DFT results

Task: estimate the LAK on r2SCAN geometries result for a Zn atom (bonded to 4 O at 1.85 to 2.05 Å) in non-crystalline In–Ga–Zn oxide with [In]:[Ga]:[Zn] = 1:2:1 (defect-free, quenched sample 4) (remark: such values missed their lab check; a learned potential made the glass; the sign means little, as η is near 1).
Answer: ⁶⁷Zn quadrupole coupling constant (C_Q) 23.3 MHz

Task: estimate the HSE06 result for a Zr vacancy complexed with an O vacancy in zircon (ZrSiO₄) (in its lowest form at each charge) (remark: not checked against measurements).
Answer: defect relaxation volume for q = 0 6.4 Å³, formation energy sensitivity to equibiaxial tensile strain in the (001) plane for the defect with charge 0, ∂E_form/∂ε -46 meV/%, minimum ∂E_form/∂ε over orientations, uniaxial tension along [100] with lateral relaxation, charge state 0 -131 meV/% and strain derivative of the defect formation energy for uniaxial stress along [100] (tensile strain positive), charge state 0, maximum over defect orientations 88 meV/%

Q: What does r2SCAN+rVV10//rev-vdW-DF2 give for the decomposition of adsorbed CH₃C(CH)CH₃ to adsorbed CH₃C(CH)CH₂ and adsorbed H on the silicon-terminated (101̄1) face of hexagonal MoSi₂ (remark: the same calculation in rev-vdW-DF2 missed its lab check; the barrier may be too low, as DFT didn't follow the whole path)?
A: The barrier height from the adsorbed reactant to the transition state is 1.19 eV.

Task: estimate the HSE06-D3(BJ)//r2SCAN+rVV10 result for a neutral P atom on Si's site in H-covered 3C-SiC(001)-2×1 (1.52 nm² cell) (remark: r2SCAN+rVV10 missed its lab check; a carrier lies partly on the slab's underside; its electronic state is in doubt).
Answer: E_seg, 9th → 1st (outermost) layer (negative if favorable) -0.48 eV, segregation energy from the ninth to the third atomic layer (between the dimer rows), negative if favourable -0.02 eV, ΔE(9→3) under a dimer row, negative when favorable -0.06 eV and segregation energy from the ninth atomic layer to the top atomic layer, with that site's H gone to the gas as ½ H2 (negative if favourable) -1.35 eV

Q: What does ωB97M-V//ωB97X-D3(BJ) give for the fragmentation pathway [NbCl₅]⁺ → NbCl₄ + [Cl]⁺ (gas phase) (remark: not checked against measurements)?
A: The fragmentation energy at 0 K is 5.52 eV.

Task: estimate the HISS result for an O vacancy near the interface of SiO₂ on the polar faces of GaN (4.8 Å into the amorphous SiO2 from interface 2, the N face, (000-1), of GaN against SiO2, at a site bonded to 2 Si) (remark: one site in one model; a nearby site is lower; a lower state of another sort isn't counted; the same calculation in HSE06 missed its lab check).
Answer: effective electron correlation energy, U_eff, of the defect in charge state +1 -0.46 eV

Q: What does r2SCAN+rVV10 give for the band of the Si-H stretch of SiH bonded to three Si (2 modes per cell) at the reacting site after the step Si-H* + Hf(NEtMe)4 → Si-Hf(NEtMe)3* + HNEtMe on H–Si(100)(2×1) with one Si–H bond per dimer atom (1.2 nm² cell) (remark: the product may have lower forms)?
A: The mean length of the bonds involved in the stretch is 1.496 Å and the Cartesian interatomic force constant along the bond is 15.7 eV/Å².

Task: estimate the HSE06 ΔSCF on r2SCAN+rVV10 geometries result for a surface O atom (bonded to 2 Hf; accepting an H bond from O; 0.3 Å below the surface's top heavy atom; one of 4 alike) of hydroxylated (001) surface of monoclinic HfO₂ with 7.6 bridging OH groups per nm² (remark: its lab check passed, but had no case like this).
Answer: O 1s XPS binding energy on the vacuum scale with single-line experimental calibration 534.66 eV and XPS chemical shift of O 1s from the substrate component -0.66 eV